crystal; symmetry; method; volume [Å³ per atom]
InAl3As3Sb; #160; PET-OMAD-S (machine-learned potential); 25.7
CaAg2Zn2; #139; DFT (PBEsol); 19.6
Te6As3P5; #6; rev-vdW-DF2; 24.2
Cu8Ge; #139; PET-OMat-S (machine-learned potential); 12.2